Computed values

C6H8Cl2N2O2Zn in Pc, #7; r2SCAN+rVV10; hole mass (at 30° from [101]): 4.7 m_e; hole mass (along b): 4.8 m_e; hole mass (at 8° from [10−1]): 14 m_e
K3LiPb3O8 in R-3m, #166; r2SCAN meta-GGA; hole mass (in the ab plane): 8.3 m_e; hole mass (along c): 38 m_e